DFT results

Within r2SCAN shifted to the HSE06 gap, K2Al2H2O3 (space group C2/m) is found to have an optical absorption edge at 1 μm⁻¹ (direct transitions only) of 6.62 eV, a theoretical offset of the absorption onset above the band gap of 0.41 eV, an optical absorption edge at 10 μm⁻¹ (direct transitions only) of 7.01 eV, an optical absorption coefficient for vertical transitions at a wavelength of 589 nm of 0.00 per μm and a limiting efficiency of a 0.5-micrometre-thick solar cell based on the direct absorption spectrum of 0.0 %.
Within r2SCAN shifted to the HSE06 gap, CaHfSiO5 (space group C2/c) is found to have an optical absorption edge at 1 μm⁻¹ (direct transitions only) of 6.90 eV, a theoretical offset of the absorption onset above the band gap of 0.19 eV, an optical absorption edge at 10 μm⁻¹ (direct transitions only) of 7.29 eV, an optical absorption coefficient for vertical transitions at a wavelength of 589 nm of 0.00 per μm and a limiting efficiency of a 0.5-micrometre-thick solar cell based on the direct absorption spectrum of 0.0 %.
Fr2CuCr4O14·2H2O (space group P-1) was studied in r2SCAN+U shifted to the HSE06 gap, where its optical absorption edge at 1 μm⁻¹ (direct transitions only) equals 4.45 eV, its theoretical offset of the absorption onset above the band gap equals 0.64 eV, its optical absorption edge at 10 μm⁻¹ (direct transitions only) equals 5.02 eV, its optical absorption coefficient for vertical transitions at a wavelength of 589 nm equals 0.00 per μm and its limiting efficiency of a 0.5-micrometre-thick solar cell based on the direct absorption spectrum equals 0.0 %.
Within r2SCAN+U shifted to the HSE06 gap, KSrMoF6 (space group P-31c) is found to have an optical absorption edge at 1 μm⁻¹ (direct transitions only) of 6.98 eV, a theoretical offset of the absorption onset above the band gap of 2.64 eV, an optical absorption edge at 10 μm⁻¹ (direct transitions only) of 8.33 eV, an optical absorption coefficient for vertical transitions at a wavelength of 589 nm of 0.00 per μm and a limiting efficiency of a 0.5-micrometre-thick solar cell based on the direct absorption spectrum of 0.0 %.
C18H12CrF6 (space group P-1) was studied in r2SCAN+rVV10 shifted to the HSE06 gap, where its optical absorption edge at 1 μm⁻¹ (direct transitions only) equals 2.81 eV, its theoretical offset of the absorption onset above the band gap equals 0.11 eV, its optical absorption edge at 10 μm⁻¹ (direct transitions only) equals 4.33 eV, its optical absorption coefficient for vertical transitions at a wavelength of 589 nm equals 0.00 per μm and its limiting efficiency of a 0.5-micrometre-thick solar cell based on the direct absorption spectrum equals 5.4 %.
Within r2SCAN shifted to the HSE06 gap + spin-orbit coupling, Pb(N3)Cl (space group P2_1/m) is found to have an optical absorption edge at 1 μm⁻¹ (direct transitions only) of 3.47 eV, a theoretical offset of the absorption onset above the band gap of 0.29 eV, an optical absorption edge at 10 μm⁻¹ (direct transitions only) of 3.51 eV, an optical absorption coefficient for vertical transitions at a wavelength of 589 nm of 0.00 per μm and a limiting efficiency of a 0.5-micrometre-thick solar cell based on the direct absorption spectrum of 1.3 %.
Within r2SCAN+rVV10 shifted to the HSE06 gap, SbHCl6 (space group P-1) is found to have an optical absorption edge at 1 μm⁻¹ (direct transitions only) of 3.35 eV, a theoretical offset of the absorption onset above the band gap of 0.10 eV, an optical absorption edge at 10 μm⁻¹ (direct transitions only) of 3.62 eV, an optical absorption coefficient for vertical transitions at a wavelength of 589 nm of 0.00 per μm and a limiting efficiency of a 0.5-micrometre-thick solar cell based on the direct absorption spectrum of 1.9 %.
KCdAuS2 (space group P2/c) was studied in r2SCAN+rVV10 shifted to the HSE06 gap, where its optical absorption edge at 1 μm⁻¹ (direct transitions only) equals 3.61 eV, its theoretical offset of the absorption onset above the band gap equals 0.63 eV, its optical absorption edge at 10 μm⁻¹ (direct transitions only) equals 4.01 eV, its optical absorption coefficient for vertical transitions at a wavelength of 589 nm equals 0.00 per μm and its limiting efficiency of a 0.5-micrometre-thick solar cell based on the direct absorption spectrum equals 0.8 %.